Computed values

When a surface Ga atom (bonded to 3 N, and to C of the adsorbate; 0.1 Å below the adsorbate-free surface's top heavy atom) beside intact adsorbed acetylacetone (enol) on clean GaN(10-10) (coverage 1.01 × 10¹⁴ cm⁻²) is calculated with r2SCAN+rVV10 (remark: at best metastable, as a reacted form is lower), the shortest bond length Ga-N is 1.90 Å, the longest bond length Ga-N is 1.97 Å and the bond length Ga-C (to the adsorbate) is 2.08 Å.